Within r2SCAN+rVV10, Nb substituting for Mo next to O substituting for Se in free-standing single-layer 2H-MoSe2 (remark: not checked against measurements) is found to have a formation energy when neutral (from bcc Nb, O2 gas, bcc Mo and solid Se) of -2.36 eV. Within r2SCAN+rVV10, a vacancy of B beside O on N's site in free-standing monolayer h-BN (remark: not checked against measurements) is found to have a formation energy when neutral (from O2 gas, α-B and N2 gas) of 5.31 eV. substrate-free 1L-GaTe with one adsorbed Al atom was studied in r2SCAN+rVV10 (remark: the same atoms are lower as another defect; not checked against measurements), where its uncharged-defect formation energy (μ_Al from bulk fcc Al) equals 2.65 eV. Within rev-vdW-DF2, Ni_W–V_Se complex in free-standing monolayer 2H-WSe2 (remark: not checked against measurements) is found to have a formation energy when neutral (from fcc Ni, bcc W and solid Se) of 4.54 eV. N on Te's site beside N on Te's site in the same plane in free-standing monolayer 2H-MoTe2 was studied in rev-vdW-DF2 (remark: a lower bound, as the guest's own compounds aren't counted; not checked against measurements), where its formation energy of the neutral defect under Mo-rich conditions, with μ_N referenced to N2 gas equals 0.61 eV and its formation energy of the neutral defect under Te-rich conditions, with μ_N referenced to N2 gas equals 1.14 eV. Within rev-vdW-DF2, W substituting for Mo in an isolated 2H-MoS2 monolayer biaxially stretched by 2% (remark: a lower bound, as the guest's own compounds aren't counted; not checked against measurements) is found to have an energy of formation when neutral, molybdenum-rich, taking tungsten from its bcc crystal of 0.16 eV and an energy of formation when neutral, sulfur-rich, taking tungsten from its bcc crystal of -2.48 eV. Within hybrid DFT (HSE06), Pt-substitutional Mn in freestanding ML 1T-PtSe2 (remark: a hybrid suits the metal reservoir poorly; a lower bound, as the guest's own compounds aren't counted; not checked against measurements) is found to have an E_f(q = 0), Pt-rich, μ_Mn = μ(α-Mn) of -0.16 eV and an E_f(q = 0), Se-rich, μ_Mn = μ(α-Mn) of -1.71 eV. Cl_S (inner site) in free-standing monolayer TiS3 was studied in hybrid DFT (HSE06) (remark: depends on the cell's size; not checked against measurements), where its E_form (neutral) relative to the isolated Cl2 molecule and α-S equals -0.04 eV.